Computed values

## Li2Ba2ZrS5 [C2/m], +0.5% biaxial strain in the (001) plane
GW (G0W0 from r2SCAN) results
calculated E_g: 2.35 eV

## chromium(III) phosphide (CrP) [I4₁md, #109], fixed VP cell
DFT-r2SCAN results
calculated E_g: 0.00 eV

## PdMn8 [I4/mmm], on the lattice of PdNi8
vdW-DF2 results
calculated E_g: 0.00 eV

## SnTiGe₂Te₂ [P4mm, #99], ε = +2.4% along [001], all other strain components zero
DFT-HSE06 results
calculated E_g: 0.00 eV

## Ba₂AuAlO₄ [P4/mmm, #123]
rMGGAC results
calculated E_g: 2.15 eV

## silver indium ditelluride (AgInTe₂) [I4̄2m, #121]
DFT-HSE06 results
calculated E_g: 1.74 eV
measured: AgInTe2 (I-42d): band gap 1.0 eV (bulk)

## calcium zirconium trioxide (CaZrO₃) [R3c, #161]
DFT-r2SCAN results
calculated E_g: 4.97 eV

## Ba₂LaTaO₆ [P2₁/c, #14]
DD-PBE0+SOC results
calculated E_g: 5.67 eV

## Rb₂BiSbO₄ [C2, #5], uniaxial [100] strain of -1.5%
RS-DDH+SOC results
calculated E_g: 3.83 eV

## Fe₇Ni [Im3̄m, #229]
WC results
calculated E_g: 0.00 eV

## Sc6Se3Te2O [C2/m]
DFT-HSE06 results
calculated E_g: 0.00 eV

## InAlAsSb [Pmm2, #25], -1.2% (100) biaxial strain
DFT-HSE06 results
calculated E_g: 1.00 eV